Crystal  Space group  System  Theory  Remark  Result  lab value
Cr3VO8  Immm  -  r2SCAN meta-GGA  -  formation energy -2.32 eV atom⁻¹  -
La₂MnInO₆  P2₁/c  -  r2SCAN+U+rVV10  the magnetic order is undecided  largest local moment 3.36 μB; magnetization 0.35 T; energy of the lowest non-ferromagnetic order relative to the ferromagnetic state 0.0 meV per magnetic atom  -
Hf₃N₃SeCl  R3m  -  r2SCAN+rVV10  -  mean atomic volume 15.6 Å³/atom  -
PmSmN₂  R3̄m  -  r2SCAN+rVV10  4f levels left out  calculated band-gap energy 0.17 eV  -
alpha-Sr₂VO₄  I4/mmm  -  GGA-PBE  -  largest local moment 0.65 μB; magnetization 0.00 T; absolute value of the spin polarization at E_F 0.0 %; energy of the lowest non-ferromagnetic order relative to the ferromagnetic state -1 meV per magnetic atom  -
TmMn₆GaSn₅  P6̄m2  -  r2SCAN meta-GGA  4f levels left out  calculated band-gap energy 0.00 eV  -
CsCaThF₇  Amm2  -  r2SCAN+U ΔSCF estimate  -  estimated depth of the Eu²⁺ 5d level below the conduction band minimum -0.03 eV  -
Cu₂MnF₆  P2₁/c  -  a test of r2SCAN's magnetic order (no splitting calculated)  -  average altermagnetic spin splitting (HSE06) 0.000 eV  -
BaTh₂S₅  I4/mcm  -  r2SCAN meta-GGA  -  formation energy -2.33 eV atom⁻¹  -
Cs₈I₇  Fm3̄m  -  r2SCAN meta-GGA  -  mean atomic volume 62.9 Å³/atom  -
Rb3YBr6  P21/c  -  r2SCAN+rVV10  -  magnetic moment 0.00 μ_B/atom  -
KMo₂F₇  P2/m  -  r2SCAN meta-GGA  -  formation energy -2.70 eV atom⁻¹  -
NaMgSb  P4/nmm  -  HSEsol  -  calculated lowest direct bandgap 1.71 eV; calculated band gap including spin-orbit coupling 1.36 eV; ρ_calc 3.48 g/cm³; energy relative to competing phases -119 meV per atom  -
FeSO5  P-1  -  r2SCAN+U  -  mean atomic volume 17.8 Å³/atom  -
FeO(OH)  Cmc2₁  element: Fe  r2SCAN+rVV10  -  maximum isomer shift difference Δδ between ⁵⁷Fe sites 0.06 mm/s; ⁵⁷Fe quadrupole splitting 0.54 mm/s  -
NiFeF₆  P2₁/c  -  r2SCAN+U  -  calculated lowest direct bandgap 1.63 eV  -
MnFeSiO4  Imma  -  r2SCAN+U  -  ρ_calc 4.70 g/cm³; energy relative to competing phases 41 meV per atom  MnFeSiO4 (olivine, Pnma): density = 4.249 g/cm³ (298 K, X-ray diffraction)
Na2AuAs  Cmcm  -  r2SCAN+rVV10  -  ρ_calc 6.01 g/cm³; energy relative to competing phases -76 meV per atom; cohesive energy per atom 2.84 eV atom⁻¹  -
Na2CdSe2  C2/c  -  HSE06 hybrid DFT  -  magnetic moment 0.00 μ_B/atom  -
FeOCl·H₂O  P2₁  -  r2SCAN+rVV10  -  energy relative to competing phases 70 meV per atom  -
U3Os3Pt2Si  R3m  -  r2SCAN meta-GGA  -  calculated band-gap energy 0.00 eV  -
PCl3  P63  -  r2SCAN+D4  -  ρ_calc 1.91 g/cm³; energy relative to competing phases 11 meV per atom  -
perovskite LaRhO₃  -  -  HSE06 hybrid DFT  -  calculated band-gap energy 2.16 eV  band gap = 1.35 eV
EuNiIn₂  Cmcm  -  GGA-PBE  -  magnetic moment 1.75 μ_B/atom  -